Computed values

r2SCAN gives Co11Ni12B6 [Fm-3m, cubic] a net magnetic moment of 0.72 μB/atom.
VASP (PBEsol with hybrid band edges) predicts that CuGaSe2 grown at 700 °C (anion share 1, Cu share 1) with Li at a doping level of 10^19 cm⁻³ has an acceptor level of 0.0408 eV, a log10 of the compensating charge per cm³ of 20.06 and a supersaturation of -0.545 eV.
VASP (PBEsol with hybrid band edges) predicts that GaAs grown at 600 °C with anion share 0.7, incorporating 42% GaP and 10^18 zinc atoms per cm³ has a log10 of the holes per cm³ of 17.90, an acceptor level of 0.0319 eV, a log10 of the compensating charge per cm³ of 14.84 and a supersaturation of -0.392 eV.
r2SCAN+rVV10 predicts that Ba2LaPt2 [P-3m1, trigonal] has a volume of 36.9 Å³/atom.